{"compound": "Tc–Cd pair (neutral atoms, isolated)", "system": "lowest state found, head-on (180° c.m. scattering), c.m. energies", "method": "scalar-relativistic CCSD(T)", "remark": "not checked against measurements", "distance of closest approach (at 1000 eV) [Å]": 0.699, "distance of closest approach (at 3000 eV) [Å]": 0.4986}
{"compound": "penetration of atomic oxygen into the silicon-terminated (021) surface of ZrSi2", "system": "axes c < a < b, the most weakly bound atom of an adsorbed layer of 9.8 O atoms/nm² (6 per cell), with the others left on the surface, from its most stable site up to 2.58 Å deep to that 2.58 to 5.16 Å deep", "method": "r2SCAN+rVV10 + harmonic transition-state theory on rescaled rev-vdW-DF2 geometries and vibrations", "remark": "not checked against measurements; metastable, as a structure with a displaced host atom lies lower", "log10 of the rate constant in s⁻¹ (200 °C)": -15.3, "log10 of the rate constant in s⁻¹ (300 °C)": -10.4, "log10 of the rate constant in s⁻¹ (400 °C)": -7.0}
{"compound": "interstitial hydrogen in low-density amorphous InGaZnO4 (5.53 g/cm³)", "system": "168-atom cell, configuration 2", "method": "HSE06 + transition-state theory with r2SCAN prefactors", "remark": "a learned potential made the glass; the activation energy is too high, to judge by measurements", "activation energy of the defect's diffusivity (charge +1, 100 to 400 °C) [eV]": 1.21, "log10 of the diffusivity's Arrhenius prefactor in cm²/s (charge +1, 100 to 400 °C)": -2.1}
{"compound": "cubic Cu", "space_group": "Fm-3m", "system": "pair of substitutional Ni and F atoms on the Cu sublattice, 108-site supercell, pair separation 2.07 Å, lattice-site separation 2.53 Å, 4 common host neighbors", "method": "DFT-r2SCAN", "change in the relaxation volume on pairing [Å³]": 0.5, "largest displacement of a host atom [Å]": 0.06, "Bader charge of Ni [e]": 0.10, "shortest Ni-Cu distance [Å]": 2.47, "displacement of Ni off the lattice site [Å]": 0.03, "Bader charge of F [e]": -0.74}
{"compound": "antipolar orthorhombic (Pbca) Hf0.75Zr0.25O2 with Ba on 3.12% of the cation sites and compensating vacancies on 1.56% of the O sites", "system": "stress-free, one quasi-random Hf23Zr8BaO63 cell", "method": "r2SCAN+rVV10", "effective coordination number of Ba": 7.2, "mean bond length of Ba [Å]": 2.614, "effective coordination number of Hf": 6.7, "mean bond length of Hf [Å]": 2.131, "effective coordination number of Zr": 6.6, "mean bond length of Zr [Å]": 2.143}
{"compound": "regular Si-Si bond with added H and F near the interface of SiO2 on Si0.75Ge0.25(001) strained to Si", "system": "1.6 Å from interface 1 on the Si0.75Ge0.25 side", "method": "HISS", "remark": "one site in one model; shallow levels aren't counted; its depth differs with its charge", "stable charge across the gap of Si0.75Ge0.25 [e]": 0.00}
{"compound": "clean c-TaN(100) with a distorted structure", "system": "surface Ta atom (bonded to 4 N, and to O and C of the adsorbate; 0.5 Å below the adsorbate-free surface's top heavy atom; one of 2 alike) beside intact adsorbed CO2, θ = 0.65 nm⁻²", "method": "r2SCAN ΔSCF on r2SCAN+rVV10 geometries", "remark": "its lab check passed, but had no case like this; the thin slab distorts; the surface is metastable, as it has a lower form; the slab is probably too thin, so it may be 0.4 eV off; a bond of the surface opens", "core-level Ta 4f7/2 binding-energy shift (relative to the substrate's own line) [eV]": -0.15, "initial-state part of the Ta 4f7/2 shift (relative to the substrate's own line) [eV]": -0.37, "final-state (screening) part of the Ta 4f7/2 shift (relative to the substrate's own line) [eV]": 0.22}
{"compound": "excess W atom dissolved in methylated organosilicate (SiCOH), one –CH3 per Si", "system": "in the +2 charge state, mean over the most stable site of each cell", "method": "DFT-r2SCAN", "remark": "this method missed its lab check; the glass is a bond-switching model", "distance from W to its nearest atom [Å]": 1.72}
{"compound": "cubic BaF2", "space_group": "Fm-3m", "system": "fluorite structure, uniaxial tension along [110], all other stress components relaxed", "method": "RPBE", "remark": "past the first instability in r2SCAN", "true tensile stress (at 17.5% tensile strain) [GPa]": 5.39, "true tensile stress (at 20% tensile strain) [GPa]": 5.53, "true tensile stress (at 22.5% tensile strain) [GPa]": 5.59, "true tensile stress (at 25% tensile strain) [GPa]": 5.56, "true tensile stress (at 27.5% tensile strain) [GPa]": 5.44}
{"compound": "methyl-terminated OSG (SiCOH) with Me/Si = 1.0 (Si22C22O33H66 cell)", "system": "one Kr atom, static, min.-energy site, 1 cell, d(center–nearest atom) = 2.09 Å in pristine glass, min. contact d(Kr···H) = 2.81 Å", "method": "r2SCAN+rVV10", "remark": "the glass is a bond-switching model", "harmonic wavenumber of the guest with the glass held still (highest mode) [cm-1]": 60, "harmonic wavenumber of the guest with the glass held still (2nd highest mode) [cm-1]": 50, "harmonic wavenumber of the guest with the glass held still (3rd highest mode) [cm-1]": 30}
{"compound": "H2O2* → OOH* + H* on Ir(111) with 2.5 Me-amd per nm²", "system": "1.61 nm² cell, Me-amd: N,N'-dimethylacetamidinate", "method": "r2SCAN+rVV10//rev-vdW-DF2", "remark": "not checked against measurements; an adsorbed state may be short-lived", "reaction energy (each species adsorbed separately) [eV]": -0.25}
{"compound": "bare Al(111)", "system": "ordered monolayer of the thiol C11H24S (R-SH → RS* + ½ H2, R = undecyl)", "method": "optB88-vdW on rev-vdW-DF2 geometries", "remark": "this kind of calculation missed its lab check", "packing density with the lowest energy per molecule (out of 3.63, 4.15 and 4.84) [molecules/nm²]": 3.63}